DFT results

1. AlRu2Ti3 (#123), fixed Ti3Cu2Al cell: TM density of states within about 0.2 eV of the Fermi level 0.836 states/eV per atom